Computed values

* Na3InI2Cl4 in No. 2, +1% biaxial strain in the (001) plane: r2SCAN V/N 29.9 Å³ per atom
* cesium potassium silver antimonide (CsK3Ag2Sb2) in No. 6: HSE06 V/N 37.2 Å³ per atom